According to MACE-MPA-0 (machine-learned potential), neutral interstitial C in Nb2VSi2 [P4/mbm] (30-atom simulation cell, with respect to the elemental phases) has a defect formation energy of -0.3 eV.